Computed values

According to MACE-MPA-0 (machine-learned potential), Ti₂CoNiSi₂ in Pmn2₁, no. 31 has a ΔHf of -0.9 eV atom⁻¹. At the PBE level, W₂NbVO₈ in Cmm2, no. 35 shows a ΔHf of -2.2 eV atom⁻¹. At the rev-vdW-DF2 level, BiSbSeTe₂ in R3m, no. 160 shows a ΔHf of -0.2 eV atom⁻¹. At the PET-MAD-S 1.6 (machine-learned potential) level, InGaAsSb in Cm, no. 8 shows a ΔHf of -0.3 eV atom⁻¹. According to PET-OMat-S+D3(BJ) (machine-learned potential), a sheet of MoSSe in P-3m1 (1 layer) has a ΔHf of -0.7 eV atom⁻¹. At the revPBE+D3(BJ) level, Bi₂Sb₆SeSTe₁₀ in Pm, no. 6 shows a ΔHf of -0.2 eV atom⁻¹. At the r2SCAN level, La₃SiI₅ in P1̄, no. 2 shows a ΔHf of -1.6 eV atom⁻¹. At the WC level, Al₃GaO₆ in Cm, no. 8 shows a ΔHf of -2.9 eV atom⁻¹. According to PBEsol, ZrTiSi4 in Amm2 has a ΔHf of -0.7 eV atom⁻¹. According to r2SCAN+rVV10, Hf₂TaW₂C₅ in C2/m, no. 12 (remark: doubtful: it includes the strain energy of another functional's geometry) has a ΔHf of -0.6 eV atom⁻¹. At the PBE level, AlIn₅N₃P₃ in P31m, no. 157 shows a ΔHf of 0.0 eV atom⁻¹. According to PBEsol, PtPdSi₂ in Pmn2₁, no. 31 has a ΔHf of -0.7 eV atom⁻¹. At the PBEsol level, Mg2Cd2TeSe3 in C2 shows a ΔHf of -0.8 eV atom⁻¹. According to r2SCAN, Ti₂BC in P2₁/m, no. 11 has a ΔHf of -0.9 eV atom⁻¹. According to PBEsol, Lu₂Zr₂O₇ pyrochlore (remark: doubtful) has a ΔHf of -3.5 eV atom⁻¹. At the PET-OMAD-S (machine-learned potential) level, a sheet of Bi₄Sb₂Te₄S₅ shows a ΔHf of -0.2 eV atom⁻¹. At the rev-vdW-DF2 level, V3BiSb in R-3m (remark: doubtful: it includes the strain energy of another functional's geometry) shows a ΔHf of 0.0 eV atom⁻¹. At the LDA level, Li2TaNbN4 in C2/m shows a ΔHf of -1.3 eV atom⁻¹. Measurements on SiO2 (P42/mnm) find a formation enthalpy of -874.4 kJ/mol (stishovite, 298 K). According to MACE-MPA-0 (machine-learned potential), stishovite (SiO2) in P42/mnm has a ΔHf of -2.8 eV atom⁻¹. At the SevenNet-l3i5 (machine-learned potential) level, FeCoPtNi in P2/m, no. 10 shows a ΔHf of -0.1 eV atom⁻¹. At the r2SCAN+rVV10 level, a sheet of WMoSe₄ in Pmma, no. 51 (1 layer) shows a ΔHf of -0.6 eV atom⁻¹. At the MACE-MPA-0 (machine-learned potential) level, Cd₂Zn₄S₃TeSe₂ in Cm, no. 8 shows a ΔHf of -0.6 eV atom⁻¹. At the PBEsol level, Zr₄Co₂FeNiIn₂ in Amm2, no. 38 shows a ΔHf of -0.4 eV atom⁻¹. At the r2SCAN level, RbNaTa₄O₁₂ in F4̄3m, no. 216 (remark: doubtful: it includes the strain energy of another functional's geometry) shows a ΔHf of -2.7 eV atom⁻¹. At the PBEsol level, rock-salt GeC in Fm-3m shows a ΔHf of 1.2 eV atom⁻¹. When Co2SiO4 (Pnma) is measured, the formation enthalpy is -353 kcal/mol (single crystal, 298 K). According to PBE, spinel cobalt orthosilicate has a ΔHf of -1.5 eV atom⁻¹. At the PBEsol level, Al₃InP₂Sb₂ in Fmm2, no. 42 shows a ΔHf of -0.2 eV atom⁻¹. According to LDA, VBC in P6̄m2, no. 187 has a ΔHf of -0.2 eV atom⁻¹. According to r2SCAN+rVV10, beta-manganese pyrovanadate in C2/m, no. 12 (remark: not the ground state) has a ΔHf of -2.5 eV atom⁻¹. In experiments on GaSb (F-43m), the formation enthalpy is -41.8 kJ/mol (298 K). At the LDA level, zinc-blende gallium antimonide in F4̄3m, no. 216 (remark: doubtful: it includes the strain energy of another functional's geometry) shows a ΔHf of -0.1 eV atom⁻¹. According to rev-vdW-DF2, Ge₂Sc₂Se₅ in P3̄m1, no. 164 has a ΔHf of -1.0 eV atom⁻¹. When GaTe (C2/m) is measured, the formation enthalpy is -78 kJ/mol (298 K, calorimetry). According to PET-OMat-S (machine-learned potential), hexagonal gallium telluride (remark: doubtful: it includes the strain energy of another functional's geometry) has a ΔHf of -0.4 eV atom⁻¹.